Computed values

Calculations on a neutral Ca interstitial in Ca6MnN5 (P63/mcm) (24-atom cell) with PBE yield a calculated widest gap near the Fermi level of 0.473 eV and a calculated gap between filled and empty levels of 0.000 eV.
With HSE06, we obtain for hexagonal ordered InSe₀.₅S₀.₅ (P6̄m2) a calculated widest gap near the Fermi level of 1.321 eV and a calculated gap between filled and empty levels of 1.321 eV.